First-principles data

Task: estimate the r²SCAN+SOC result for the (010) Cs2Al2P2S surface [C2/m] (7.9 Å thin film).
Answer: electron affinity 1.89 eV

Q: What does HSE06 give for a two-dimensional structure of LaOAt?
A: The electron affinity is 2.18 eV.